## MgLi2Br4 (Cmmm), native magnesium interstitial (Mg_{i})
r²SCAN with HSE06 band edges results
remark: further charges may be stable
unpaired electrons (charge +2): 0.00
unpaired electrons (charge +1): 1
unpaired electrons (charge 0): 0.00

## CuAlTeS (Cc), (010) surface, ending in Cu over TeS, from the bulk band edges
HSE06 results
ionization potential: 5.9 eV

## KBH4 (P42/nmc), Ge on B's site, in equilibrium with the phases into which the crystal would decompose
r²SCAN with HSE06 band edges results
formation energy with Fermi level at valence band top (charge +1): -1.25 eV
formation energy with Fermi level at valence band top (charge 0): 3.87 eV
formation energy with Fermi level at valence band top (charge -1): 9.04 eV

## Cu2BaGeSe4 (P3_121), aluminum replacing germanium (Al_{Ge})
r²SCAN+rVV10 with HSE06 band edges results
transition level above valence band (0/-1): 0.06 eV
transition level below conduction band (0/-1): 1.61 eV

## zinc diselenite (ZnSe2O5) (Pbcn), chlorine replacing oxygen (Cl_{O}), 4c lattice site at (0, 0.43, 0.25) in reduced coordinates
r²SCAN with HSE06 band edges results
remark: further charges may be stable
transition level above valence band (+1/-1): 2.48 eV
transition level below conduction band (+1/-1): 1.92 eV

## Sr6Te3SeS2(010) surface (C2/m), outermost layer Sr2TeS, subsurface Sr2TeSe, from the bulk band edges
r²SCAN+rVV10 results
ionization potential: 4.5 eV

## HgNaPO4(100) surface (Cmcm), outermost layer O, subsurface NaHgPO2
r²SCAN results
surface energy: 0.5 J/m2

## In2AgPSe2 (I-4m2), nitrogen replacing selenium (N_{Se})
DD-RSH-CAM results
remark: further charges may be stable
transition level above valence band (0/-1): 0.64 eV
transition level below conduction band (0/-1): 0.47 eV

## HgC4N3H5Cl2(001) surface (P2_1/m), outermost layer H, subsurface C and 2 H, from the bulk band edges
HSE06 results
electron affinity: 2.6 eV

## Mg4TeSe2S (P-4m2), aluminum replacing magnesium (Al_{Mg}), Wyckoff site 2g, x = 0, y = 0.5, z = 0.15
r²SCAN+rVV10 with HSE06 band edges results
remark: further charges may be stable
unpaired electrons (charge +1): 0.00
unpaired electrons (charge 0): 1

## Cd2Mg2TeSe3 (C2), lithium replacing cadmium (Li_{Cd})
r²SCAN+rVV10 with HSE06 band edges results
remark: further charges may be stable
unpaired electrons (charge 0): 1
unpaired electrons (charge -1): 0.00

## GaAg2BSe4(102) surface (I-4), outermost layer 2 Se, subsurface Ag2GaBSe, from the bulk band edges
r²SCAN results
electron affinity: 4.3 eV

## Zn0.625Mg0.375V2O4 (I41/a), random alloy
r²SCAN+U results
mixing energy: -0.4 meV/atom
interaction parameter: -0.011 eV per shared site
net spin moment: 0.00 μB/atom
density: 4.81 g/cm³
volume above Vegard's law: 0.0 %

## TaTlS3 (Pnma), phosphorus replacing sulfur (P_{S}), 4c lattice site at (0.31, 0.25, 0.5) in reduced coordinates
r²SCAN with HSE06 band edges results
zero phonon line (electron capture at charge 0): 0.66 eV
relaxation energy (electron capture at charge 0): 0.49 eV
mean phonon energy (electron capture at charge 0): 21 meV
lower bound on the Huang Rhys factor (electron capture at charge 0): 23.6
classical barrier to nonradiative capture (electron capture at charge 0): 0.01 eV

## Y4C7 (P21/c), (001) surface, ending in Y over Y
r²SCAN results
work function: 3.5 eV

## MoMgN2 (P6_3/mmc), molybdenum vacancy (V_{Mo})
HSE06 results
remark: further charges may be stable
transition level above valence band (-1/-2): 0.35 eV
transition level below conduction band (-1/-2): 0.89 eV
transition level above valence band (-2/-3): 0.88 eV
transition level below conduction band (-2/-3): 0.36 eV

## WMn2Ba3O9(10-10) surface (P-3m1), outermost layer half a plane of O, subsurface BaMnO, 2 O and BaWO
r²SCAN results
moment within spheres of topmost atoms (Mn): 2.91 μB

## alpha-gallium mononitride, zinc-lithium pair (Zn_{Ga}–Li_{Ga})
r²SCAN results
remark: the host may rearrange around Li_Ga–Zn_Ga(+1); a lower state of Li_Ga–Zn_Ga(+1) may be missing
binding energy (positive if they attract) (Li_Ga(+1) + Zn_Ga(0) → Li_Ga–Zn_Ga(+1)): 0.23 eV

## Rh2HoSi2(001) surface (I4/mmm), outermost layer half a plane of Ho, subsurface Si
r²SCAN results
tensile surface stress averaged over directions: 0.5 N/m

## BeHg2Te3 (Cmc2_1), lanthanum replacing mercury (La_{Hg})
r²SCAN+rVV10 with HSE06 band edges results
remark: further charges may be stable
transition level above valence band (+1/-1): 1.05 eV
transition level below conduction band (+1/-1): 0.17 eV

## Fe3C-type Pt3Si(100) surface, outermost layer 2 Pt, subsurface Si, 2 Pt and Si
r²SCAN results
surface energy: 1.8 J/m2

## Nb2VO6 (P42/mnm), (100) surface, ending in 3 O over Nb2V
r²SCAN results
surface energy: 1.2 J/m2

## spinel Rh2MnO4(100) surface, outermost layer half a plane of Mn, subsurface 2 O, from the bulk band edges
r²SCAN+U results
electron affinity: 3.3 eV

## Sr3ZnPdO6 (R-3c), interstitial H
r²SCAN with HSE06 band edges results
unpaired electrons (charge +1): 0.00
unpaired electrons (charge 0): 1
unpaired electrons (charge -1): 0.00